Computed values

We ran r²SCAN on tetragonal ZnRh₃La₂Sb₄ (space group P4̄m2, tetragonal) and found that its maximum ρλ over the transport axes is 35.5 ×10⁻¹⁶ Ω m².
When monoclinic GaCuSr₂ (space group P2₁/m, monoclinic) is calculated with r²SCAN, the spectral width of the hyperbolic regime is 0.00 eV and the average interband contribution to Im(ε) in the 800–2500 nm range is 30.